First-principles data

| crystal | case | functional | E_f(ionized C, EF = E_VBM) [eV] |
|---|---|---|---|
| zircon-type ScAsO4 | substitutional C on the As site | derived from HSE06, and from the study of a defect (r2SCAN+rVV10, against HSE06's band edges) | 4.44 |